Simulation summary

crystal; space group; method; computed bandgap [eV]
Ni2Lu2O7; Fd-3m, cubic; r²SCAN; 0.78